DFT results

Formula; Space group; Theory; Bulk modulus [GPa]
orthorhombic Co2CrS4; Imma; DFT (r2SCAN); 99